Relaxed structures from a DFT study of interstitial N near the interface of SiO2 on Si(001) (model 2)

They can include metastable forms and reference structures, such as a clean host or a free molecule. Learned potentials proposed many of the starting structures, and made any amorphous part.

A periodic cell (H6NO84Si167, charge +1), relaxed in r2SCAN:
258
Lattice="12.1738 0 0 0 12.1738 0 0.0833 -0.0539 29.9199" pbc="T T T"
H 12.145 8.186 0.069
Si 9.074 6.936 0.194
Si 7.027 10.734 0.554
Si 4.131 5.251 0.672
O 7.864 7.914 0.68
Si 0.941 0.398 0.839
O 8.63 5.554 0.914
H 3.534 1.227 1.146
Si 10.075 2.999 1.111
O 3.913 6.803 1.074
Si 11.175 7.746 1.089
Si 4.921 1.753 1.232
Si 0.039 4.084 1.23
O 2.056 11.416 1.162
Si 10.916 11.632 1.275
O 3.009 9.097 1.902
Si 7.332 8.83 1.953
Si 6.157 0.046 2.227
Si 8.75 4.591 2.236
Si 1.147 2.326 2.315
Si 4.753 3.756 2.377
Si 3.566 7.647 2.429
Si 9.934 1.14 2.501
Si 12.072 6.063 2.466
Si 11.008 9.64 2.477
Si 2.528 10.558 2.471
Si 6.755 4.274 3.541
Si 5.607 8 3.53
Si 9.048 9.181 3.635
Si 4.367 11.493 3.636
Si 7.941 0.654 3.65
Si 2.975 3.001 3.692
Si 1.815 6.67 3.711
Si 10.291 5.458 3.826
Si 0.652 10.21 3.845
Si 11.661 1.803 3.892
Si 6.152 6.124 4.913
Si 3.694 1.162 4.994
Si 7.325 2.478 4.997
Si 4.957 9.713 5.042
Si 8.508 10.987 5.035
Si 2.412 4.835 5.062
Si 9.662 7.346 5.058
Si 0.065 12.097 5.146
Si 10.987 3.653 5.165
Si 1.248 8.42 5.188
Si 4.313 5.477 6.322
Si 1.91 0.555 6.437
Si 5.508 1.833 6.362
Si 9.128 3.031 6.434
Si 7.882 6.7 6.421
Si 3.126 9.086 6.435
Si 6.725 10.357 6.431
Si 10.351 11.532 6.423
Si 0.634 4.264 6.493
Si 11.523 7.88 6.45
Si 4.907 3.661 7.733
Si 6.119 0.021 7.755
Si 9.757 1.194 7.775
Si 1.268 2.396 7.784
Si 8.523 4.867 7.779
Si 12.162 6.077 7.831
Si 3.715 7.259 7.775
Si 7.309 8.525 7.792
Si 10.958 9.72 7.802
Si 2.498 10.915 7.803
Si 7.944 0.592 9.133
Si 11.601 1.78 9.134
Si 3.089 3.041 9.123
Si 6.716 4.247 9.146
Si 1.854 6.701 9.132
Si 0.631 10.331 9.148
Si 4.316 11.579 9.133
Si 10.341 5.446 9.172
Si 5.51 7.894 9.169
Si 9.136 9.114 9.156
Si 3.687 1.216 10.504
Si 7.321 2.399 10.496
Si 10.966 3.592 10.495
Si 2.465 4.868 10.477
Si 6.157 6.076 10.535
Si 9.747 7.294 10.512
Si 1.239 8.512 10.517
Si 4.91 9.758 10.486
Si 8.557 10.955 10.509
Si 12.2 12.146 10.54
Si 0.626 4.246 11.815
Si 4.297 5.475 11.839
Si 3.072 9.192 11.833
Si 6.734 10.351 11.848
Si 1.872 0.595 11.884
Si 5.509 1.794 11.877
Si 9.149 2.955 11.864
Si 7.985 6.68 11.935
Si 11.558 7.908 11.873
Si 10.367 11.533 11.92
Si 3.741 7.369 13.122
Si 1.245 2.449 13.189
Si 4.926 3.65 13.204
Si 8.621 4.78 13.229
Si 12.153 6.05 13.175
Si 7.404 8.588 13.234
Si 6.059 12.114 13.248
Si 9.701 1.157 13.302
Si 10.988 9.707 13.303
Si 2.444 10.948 13.298
Si 1.835 6.821 14.342
Si 11.606 1.815 14.545
Si 3.095 3.016 14.539
Si 5.565 7.97 14.521
Si 6.766 4.259 14.568
Si 7.818 0.517 14.668
Si 10.431 5.337 14.663
Si 9.181 9.152 14.722
Si 0.607 10.366 14.69
Si 4.281 11.464 14.685
Si 2.755 5.103 15.57
Si 6.463 6.228 15.822
Si 3.611 1.166 15.933
Si 7.226 2.428 15.945
Si 9.507 7.107 15.9
Si 1.215 8.451 15.933
Si 12.078 0.063 16.009
Si 11.012 3.462 16.103
Si 4.895 9.599 16.101
Si 8.476 10.945 16.183
O 7.962 6.664 16.462
Si 4.339 6.15 16.975
Si 9.182 2.533 17.229
Si 1.204 4.947 17.236
Si 11.58 7.474 17.151
Si 10.05 0.227 17.302
Si 1.822 0.474 17.29
Si 5.34 1.938 17.291
N 0.135 3.606 17.33
Si 3.244 8.302 17.27
Si 6.74 9.954 17.572
O 0.333 6.211 17.719
H 2.232 11.374 17.935
O 4.609 3.136 18.159
O 5.948 0.9 18.38
O 1.561 1.564 18.529
O 11.245 8.266 18.516
O 8.897 3.367 18.635
O 2.155 4.265 18.617
Si 3.938 4.534 18.581
Si 0.865 2.988 18.77
O 3.023 8.555 18.881
Si 6.051 11.609 19.068
O 9.695 10.196 19.289
O 8.748 7.812 19.441
Si 7.171 8.305 19.368
O 6.16 7 19.49
Si 10.449 11.621 19.468
Si 10.118 8.678 19.582
O 4.587 11.258 19.667
O 12.035 11.526 19.866
O 4.5 4.928 20.041
Si 8.855 3.232 20.247
O 7.13 11.701 20.278
Si 2.881 8.338 20.486
O 7.928 1.981 20.644
Si 5.217 6.281 20.631
H 6.9 9.098 20.59
O 9.704 0.125 20.74
O 10.384 3.005 20.723
O 2.351 12.128 20.721
O 1.353 7.947 20.833
Si 11.978 2.897 20.917
O 8.212 4.506 21.008
O 3.978 7.255 21.004
O 10.876 8.684 20.995
Si 3.666 11.219 20.991
Si 8.155 0.454 21.113
Si 0.777 12.116 21.089
O 3.199 9.705 21.263
O 0.281 1.444 21.417
Si 12.15 7.971 21.693
O 11.672 6.44 21.81
O 6.136 5.832 21.887
O 0.221 3.957 22.049
O 4.541 11.701 22.246
Si 7.27 4.742 22.325
O 0.625 11.206 22.389
H 7.942 0.274 22.549
O 6.593 3.341 22.783
Si 11.995 5.29 22.879
O 0.164 8.74 23.106
O 8.164 5.253 23.58
Si 12.214 10.292 23.571
O 1.093 5.772 23.723
Si 4.57 -0.01 23.793
O 4.913 1.56 23.767
O 10.68 10.752 23.803
O 10.758 5.155 23.884
Si 6.07 2.606 24.135
O 3.114 11.89 24.433
Si 9.366 4.766 24.573
O 5.69 11.391 24.643
O 9.427 3.152 24.697
O 8.182 10.613 24.78
O 7.251 1.8 24.911
O 6.281 8.871 24.949
O 0.933 10.506 24.91
O 3.19 5.216 25.017
O 5.562 6.347 24.958
Si 9.695 11.085 25.046
O 5.444 3.743 25.079
O 9.618 0.527 25.247
Si 1.605 5.393 25.197
Si 6.702 10.374 25.362
Si 8.774 1.894 25.47
Si 4.697 5.093 25.508
Si 2.367 10.968 25.523
O 0.929 3.966 25.615
Si 6.022 7.591 25.883
O 3.287 9.692 25.902
O 9.212 5.465 26.031
O 1.237 6.615 26.197
O 10.287 10.176 26.241
O 2.906 2.465 26.494
O 7.375 7.238 26.693
O 0.443 1.548 26.839
Si 1.373 2.9 26.764
O 2.15 11.754 26.914
O 8.777 2.237 27.045
O 4.848 7.897 26.95
O 6.654 10.515 26.992
H 3.608 2.581 27.144
O 4.701 5.144 27.124
Si 8.276 6.017 27.244
Si 3.716 8.982 27.305
O 12.002 8.495 27.506
Si 1.071 7.419 27.597
Si 11.115 9.868 27.584
Si 0.893 0.224 27.695
O 7.294 4.804 27.713
O 2.411 8.273 27.942
O 11.997 11.201 27.866
O 5.436 2.9 28.075
Si 5.766 4.496 28.139
O 1.192 3.68 28.151
O 5.505 0.28 28.281
O 4.402 10.043 28.335
Si 5.822 10.85 28.373
O 9.283 0.146 28.513
O 9.139 6.579 28.503
Si 8.879 1.715 28.557
O 0.902 6.259 28.735
O 9.996 9.777 28.778
Si 5.865 1.666 29.049
O 1.268 0.736 29.188
O 7.457 1.815 29.313
Si 1.323 4.778 29.307
O 9.884 2.638 29.422
O 5.507 5.112 29.604
Si 9.39 11.086 29.601
O 2.89 4.742 29.774

A periodic cell (H6NO84Si167, net moment 1 μB), relaxed in r2SCAN:
258
Lattice="12.1738 0 0 0 12.1738 0 0.0833 -0.0539 29.9199" pbc="T T T"
H 12.145 8.176 0.058
Si 9.082 6.93 0.194
Si 7.034 10.729 0.54
Si 4.129 5.24 0.674
O 7.868 7.91 0.666
Si 0.949 0.39 0.824
O 8.631 5.551 0.914
H 3.541 1.22 1.133
Si 10.075 2.991 1.094
O 3.905 6.794 1.066
Si 11.181 7.74 1.084
Si 4.928 1.747 1.226
Si 0.039 4.078 1.223
O 2.062 11.407 1.151
Si 10.923 11.624 1.262
Si 7.335 8.825 1.941
O 3.01 9.089 1.892
Si 6.162 0.037 2.216
Si 8.754 4.58 2.23
Si 1.152 2.319 2.301
Si 4.756 3.747 2.374
Si 3.566 7.64 2.422
Si 9.939 1.133 2.486
Si 12.075 6.056 2.459
Si 11.014 9.636 2.469
Si 2.532 10.551 2.463
Si 6.759 4.265 3.534
Si 5.61 7.992 3.518
Si 7.947 0.645 3.638
Si 9.051 9.174 3.624
Si 4.371 11.485 3.625
Si 2.976 2.993 3.684
Si 1.817 6.664 3.705
Si 10.295 5.449 3.819
Si 0.656 10.205 3.836
Si 11.666 1.796 3.879
Si 6.154 6.117 4.902
Si 3.698 1.153 4.983
Si 7.33 2.467 4.987
Si 9.664 7.338 5.049
Si 4.961 9.706 5.031
Si 8.512 10.979 5.024
Si 2.415 4.828 5.055
Si 0.069 12.091 5.137
Si 10.994 3.645 5.156
Si 1.25 8.415 5.179
Si 4.316 5.471 6.314
Si 1.916 0.55 6.427
Si 5.511 1.824 6.351
Si 9.134 3.022 6.421
Si 7.884 6.692 6.409
Si 11.526 7.875 6.442
Si 3.129 9.081 6.424
Si 6.728 10.35 6.419
Si 10.355 11.526 6.412
Si 0.639 4.257 6.486
Si 6.121 0.013 7.744
Si 4.91 3.653 7.72
Si 9.762 1.187 7.763
Si 1.275 2.389 7.777
Si 8.526 4.857 7.764
Si 12.169 6.072 7.822
Si 3.719 7.257 7.766
Si 7.309 8.517 7.779
Si 10.961 9.716 7.794
Si 2.504 10.911 7.794
Si 7.946 0.588 9.118
Si 11.607 1.77 9.122
Si 3.096 3.032 9.117
Si 6.717 4.241 9.131
Si 1.861 6.698 9.126
Si 9.134 9.106 9.142
Si 0.637 10.328 9.138
Si 4.322 11.572 9.129
Si 10.344 5.437 9.154
Si 5.512 7.895 9.161
Si 3.693 1.207 10.502
Si 7.317 2.393 10.479
Si 10.971 3.584 10.477
Si 2.477 4.863 10.467
Si 6.155 6.072 10.517
Si 9.75 7.284 10.491
Si 1.249 8.515 10.509
Si 4.917 9.756 10.489
Si 8.553 10.949 10.491
Si 0.031 12.14 10.534
Si 9.147 2.951 11.836
Si 0.635 4.234 11.796
Si 4.307 5.467 11.835
Si 11.563 7.898 11.847
Si 3.082 9.184 11.837
Si 1.878 0.584 11.884
Si 5.513 1.794 11.878
Si 7.982 6.684 11.908
Si 6.739 10.369 11.853
Si 10.363 11.514 11.897
Si 12.178 6.049 13.144
Si 3.749 7.355 13.121
Si 1.257 2.446 13.18
Si 4.932 3.646 13.209
Si 8.616 4.784 13.189
Si 7.418 8.596 13.215
Si 9.68 1.139 13.26
Si 10.98 9.686 13.28
Si 2.451 10.937 13.307
Si 6.057 12.13 13.273
Si 1.857 6.773 14.347
Si 11.582 1.789 14.474
Si 3.093 3.046 14.549
Si 5.581 7.983 14.494
Si 6.784 4.269 14.556
Si 10.429 5.362 14.592
Si 7.827 0.541 14.687
Si 9.182 9.156 14.721
Si 0.604 10.303 14.666
Si 4.268 11.495 14.717
Si 2.737 5.094 15.645
Si 6.488 6.249 15.791
Si 12.095 0.024 15.923
Si 9.537 7.106 15.89
Si 1.227 8.391 15.929
Si 3.599 1.218 15.968
Si 7.263 2.469 15.978
Si 11.017 3.488 15.978
Si 4.897 9.603 16.087
Si 8.498 10.963 16.189
O 7.992 6.664 16.439
Si 4.415 6.157 16.95
N 0.18 3.515 17.146
Si 9.259 2.552 17.244
Si 11.622 7.372 17.165
Si 3.269 8.271 17.247
Si 10.134 0.276 17.297
Si 1.733 0.622 17.286
Si 5.354 2.005 17.296
Si 1.273 4.818 17.419
Si 6.734 9.976 17.563
O 0.279 6.073 17.744
H 2.055 11.61 18.12
Si 0.273 2.178 18.23
O 4.687 3.203 18.184
O 5.979 0.922 18.333
O 11.312 8.242 18.494
Si 3.98 4.608 18.594
O 9.118 3.318 18.718
O 2.326 4.473 18.657
O 3.011 8.527 18.858
Si 5.987 11.639 19.034
O 9.765 10.178 19.292
O 8.802 7.809 19.377
Si 7.238 8.349 19.354
O 6.213 7.072 19.511
Si 10.437 11.642 19.453
Si 10.181 8.652 19.553
O 4.485 11.395 19.61
O 0.314 2.768 19.751
O 12.003 11.603 19.936
O 4.598 4.997 20.045
Si 8.838 3.194 20.312
O 7.026 11.687 20.284
Si 2.896 8.361 20.469
O 7.806 1.983 20.574
Si 5.265 6.348 20.641
H 7.042 9.148 20.585
O 9.607 0.137 20.676
O 2.273 0.063 20.799
O 1.391 7.935 20.88
O 8.157 4.505 20.98
O 4.034 7.338 21.019
O 10.905 8.603 20.986
Si 3.601 11.305 20.957
Si 8.065 0.466 21.066
O 10.223 2.904 21.093
Si 11.815 2.692 21.225
O 3.164 9.776 21.18
Si 0.713 12.075 21.224
Si 12.167 7.881 21.696
O 0.082 1.26 21.83
O 11.731 6.331 21.766
O 6.167 5.909 21.922
O 0.173 3.823 22.229
O 4.51 11.738 22.214
Si 7.257 4.765 22.316
O 0.685 10.951 22.357
H 7.889 0.309 22.511
O 6.555 3.373 22.782
Si 12.006 5.239 22.909
O 0.097 8.585 23.164
O 8.18 5.231 23.574
Si 12.216 10.152 23.585
O 1.117 5.749 23.723
Si 4.56 -0.015 23.768
O 4.915 1.553 23.791
O 10.706 10.705 23.799
O 10.77 5.227 23.933
Si 6.075 2.607 24.129
O 3.108 11.862 24.419
Si 9.38 4.767 24.573
O 5.688 11.365 24.594
O 9.475 3.151 24.692
O 8.19 10.611 24.763
O 7.282 1.804 24.871
O 6.299 8.856 24.948
O 0.948 10.409 24.912
O 3.213 5.199 25.024
O 5.587 6.331 24.969
Si 9.709 11.069 25.024
O 5.464 3.722 25.113
O 9.642 0.514 25.215
Si 1.626 5.378 25.194
Si 6.705 10.37 25.335
Si 8.804 1.887 25.439
Si 4.718 5.08 25.516
Si 2.372 10.926 25.503
O 0.954 3.953 25.622
Si 6.04 7.581 25.887
O 3.32 9.674 25.892
O 9.201 5.443 26.04
O 1.259 6.603 26.194
O 10.285 10.165 26.234
O 2.914 2.42 26.53
O 7.387 7.234 26.709
O 0.452 1.532 26.828
Si 1.384 2.882 26.769
O 2.142 11.718 26.891
O 8.789 2.214 27.02
O 4.865 7.885 26.956
O 6.649 10.527 26.966
H 3.631 2.62 27.143
O 4.708 5.143 27.134
Si 8.282 6.006 27.253
Si 3.731 8.971 27.301
O 12.01 8.484 27.497
Si 1.082 7.41 27.59
Si 11.118 9.855 27.574
Si 0.9 0.205 27.679
O 7.3 4.798 27.734
O 2.421 8.269 27.935
O 11.995 11.191 27.858
O 5.435 2.898 28.078
Si 5.771 4.492 28.149
O 1.189 3.663 28.155
O 5.501 0.277 28.273
O 4.412 10.035 28.331
Si 5.828 10.849 28.356
O 9.292 0.134 28.499
Si 8.887 1.703 28.534
O 9.156 6.567 28.504
O 0.912 6.252 28.729
O 10 9.763 28.77
Si 5.869 1.658 29.043
O 1.282 0.717 29.171
O 7.464 1.803 29.29
Si 1.326 4.769 29.303
O 9.886 2.63 29.403
O 5.51 5.104 29.613
Si 9.397 11.077 29.59
O 2.893 4.728 29.768

A periodic cell (H6NO84Si167, net moment 1 μB), relaxed in r2SCAN:
258
Lattice="12.1738 0 0 0 12.1738 0 0.0833 -0.0539 29.9199" pbc="T T T"
H 12.147 8.181 0.052
Si 9.084 6.931 0.188
Si 7.037 10.735 0.546
Si 4.134 5.249 0.675
O 7.876 7.917 0.662
Si 0.956 0.396 0.825
O 8.633 5.551 0.905
H 3.55 1.23 1.128
Si 10.082 2.997 1.096
O 3.921 6.805 1.064
Si 11.185 7.743 1.079
O 2.071 11.415 1.148
Si 4.937 1.756 1.225
Si 0.044 4.081 1.226
Si 10.93 11.63 1.259
Si 7.345 8.829 1.943
O 3.024 9.099 1.887
Si 6.17 0.047 2.221
Si 8.762 4.588 2.229
Si 1.163 2.324 2.301
Si 4.765 3.756 2.373
Si 3.579 7.651 2.421
Si 9.949 1.139 2.485
Si 12.086 6.063 2.457
Si 11.022 9.641 2.463
Si 2.543 10.559 2.462
Si 6.769 4.276 3.532
Si 5.623 8.002 3.518
Si 7.958 0.655 3.639
Si 9.062 9.183 3.622
Si 4.38 11.495 3.627
Si 2.987 3 3.684
Si 1.83 6.672 3.703
Si 10.303 5.459 3.815
Si 0.666 10.211 3.832
Si 11.675 1.804 3.878
Si 6.166 6.126 4.9
Si 3.71 1.164 4.985
Si 7.343 2.481 4.983
Si 9.68 7.348 5.046
Si 4.974 9.715 5.028
Si 8.526 10.989 5.022
Si 2.428 4.837 5.054
Si 0.081 12.099 5.135
Si 11.003 3.655 5.153
Si 1.262 8.423 5.178
Si 5.526 1.838 6.349
Si 4.329 5.483 6.313
Si 1.926 0.559 6.426
Si 9.146 3.034 6.423
Si 7.898 6.701 6.405
Si 11.54 7.883 6.444
Si 3.143 9.091 6.42
Si 6.742 10.362 6.416
Si 10.369 11.535 6.413
Si 0.649 4.267 6.484
Si 6.139 0.028 7.739
Si 4.926 3.666 7.72
Si 9.776 1.198 7.763
Si 1.285 2.398 7.774
Si 8.543 4.872 7.768
Si 12.182 6.082 7.824
Si 3.729 7.266 7.763
Si 7.325 8.528 7.773
Si 10.977 9.725 7.792
Si 2.516 10.92 7.788
Si 7.962 0.596 9.12
Si 11.619 1.783 9.123
Si 3.109 3.045 9.11
Si 6.734 4.254 9.134
Si 1.873 6.71 9.126
Si 9.149 9.117 9.14
Si 0.651 10.338 9.134
Si 4.337 11.589 9.116
Si 10.358 5.454 9.165
Si 5.526 7.908 9.151
Si 3.706 1.221 10.493
Si 7.34 2.402 10.481
Si 10.983 3.597 10.483
Si 2.49 4.872 10.463
Si 6.173 6.091 10.512
Si 9.767 7.307 10.504
Si 1.257 8.527 10.511
Si 4.937 9.774 10.47
Si 8.57 10.957 10.491
Si 0.045 12.148 10.529
Si 9.165 2.959 11.849
Si 0.647 4.253 11.798
Si 4.321 5.487 11.823
Si 3.098 9.216 11.811
Si 6.753 10.369 11.847
Si 1.89 0.601 11.874
Si 5.528 1.801 11.866
Si 7.997 6.696 11.915
Si 11.577 7.93 11.869
Si 10.383 11.524 11.895
Si 12.172 6.062 13.149
Si 3.768 7.391 13.088
Si 1.263 2.456 13.172
Si 4.957 3.666 13.19
Si 8.637 4.795 13.199
Si 7.428 8.605 13.229
Si 9.704 1.139 13.267
Si 11.007 9.723 13.313
Si 2.458 10.958 13.29
Si 6.071 12.131 13.257
Si 1.856 6.855 14.303
Si 11.605 1.789 14.49
Si 3.115 3.057 14.514
Si 5.582 7.981 14.501
Si 6.797 4.276 14.559
Si 10.443 5.354 14.625
Si 7.841 0.53 14.672
Si 9.204 9.154 14.728
Si 0.634 10.375 14.705
Si 4.282 11.49 14.692
Si 2.799 5.159 15.526
Si 6.489 6.247 15.804
Si 3.642 1.228 15.923
Si 7.3 2.456 15.946
Si 9.536 7.101 15.898
Si 1.228 8.444 15.935
Si 12.107 0.082 16.011
Si 11.027 3.458 16.007
Si 4.899 9.603 16.086
Si 8.476 10.948 16.185
O 7.984 6.676 16.46
Si 4.385 6.159 16.947
N 0.236 3.573 17.117
Si 9.261 2.533 17.249
Si 1.24 4.95 17.173
Si 11.605 7.44 17.151
Si 10.068 0.22 17.291
Si 1.808 0.723 17.306
Si 5.416 1.956 17.259
Si 3.259 8.292 17.257
Si 6.727 9.94 17.574
O 0.338 6.161 17.735
O 4.755 3.145 18.192
H 2.188 11.814 18.24
O 6.011 0.873 18.311
Si 1.095 2.706 18.326
O 2.254 4.116 18.439
Si 3.988 4.517 18.524
O 11.271 8.235 18.52
O 9.081 3.325 18.704
O 3.012 8.547 18.87
Si 6.002 11.605 19.045
O 9.734 10.164 19.318
O 8.755 7.79 19.418
Si 7.18 8.29 19.356
O 6.162 6.99 19.489
Si 10.426 11.623 19.461
Si 10.136 8.636 19.579
O 4.495 11.393 19.625
O 0.401 2.769 19.767
O 12.003 11.602 19.907
O 4.432 4.97 20.013
Si 8.844 3.181 20.298
O 7.042 11.665 20.293
Si 2.882 8.368 20.478
O 7.83 1.96 20.577
Si 5.192 6.291 20.618
H 6.927 9.072 20.59
O 9.622 0.116 20.705
O 2.274 0.044 20.802
O 1.368 7.962 20.871
O 10.264 2.899 21.018
O 8.162 4.479 20.989
O 3.996 7.309 21.016
O 10.868 8.581 21.008
Si 3.613 11.298 20.973
Si 8.076 0.445 21.081
Si 11.842 2.688 21.218
O 3.185 9.767 21.206
Si 0.708 12.055 21.208
O 11.749 6.316 21.747
Si 12.15 7.876 21.699
O 0.091 1.25 21.808
O 6.094 5.807 21.878
O 0.171 3.813 22.24
O 4.518 11.749 22.221
Si 7.232 4.72 22.309
O 0.661 10.93 22.337
H 7.887 0.297 22.526
O 6.561 3.316 22.776
Si 11.989 5.236 22.911
O 0.083 8.573 23.168
O 8.13 5.228 23.567
Si 12.2 10.144 23.583
O 1.088 5.752 23.736
Si 4.552 -0.019 23.783
O 4.892 1.551 23.819
O 10.692 10.702 23.793
O 10.724 5.229 23.894
Si 6.067 2.592 24.144
O 3.093 11.845 24.407
Si 9.344 4.768 24.558
O 5.68 11.365 24.608
O 9.443 3.151 24.666
O 8.182 10.613 24.766
O 7.267 1.79 24.898
O 6.288 8.859 24.95
O 0.936 10.407 24.902
O 3.198 5.188 25.009
O 5.559 6.345 24.96
Si 9.702 11.069 25.024
O 5.47 3.74 25.094
O 9.638 0.516 25.203
Si 1.615 5.381 25.202
Si 6.7 10.369 25.346
Si 8.798 1.886 25.44
Si 4.704 5.084 25.509
Si 2.359 10.92 25.503
O 0.932 3.96 25.629
Si 6.024 7.584 25.888
O 3.303 9.669 25.898
O 9.183 5.445 26.024
O 1.266 6.613 26.196
O 10.285 10.168 26.23
O 2.91 2.445 26.497
O 7.374 7.23 26.701
O 0.446 1.538 26.831
Si 1.378 2.887 26.77
O 2.133 11.726 26.881
O 8.815 2.225 27.015
O 4.855 7.89 26.962
O 6.649 10.523 26.974
H 3.617 2.579 27.138
O 4.698 5.144 27.124
Si 8.27 6.004 27.247
Si 3.723 8.976 27.311
O 12.006 8.487 27.492
Si 1.078 7.414 27.596
Si 11.113 9.858 27.575
Si 0.895 0.209 27.68
O 7.289 4.793 27.717
O 2.414 8.275 27.948
O 11.993 11.193 27.853
O 5.422 2.898 28.069
Si 5.76 4.491 28.141
O 1.203 3.662 28.159
O 5.504 0.281 28.269
O 4.407 10.045 28.331
Si 5.828 10.853 28.366
O 9.289 0.14 28.496
Si 8.895 1.712 28.533
O 9.147 6.566 28.495
O 0.904 6.248 28.724
O 9.995 9.77 28.766
Si 5.869 1.665 29.04
O 1.287 0.718 29.168
O 7.465 1.823 29.271
Si 1.328 4.771 29.308
O 9.895 2.634 29.403
O 5.509 5.109 29.602
Si 9.397 11.085 29.592
O 2.896 4.745 29.768
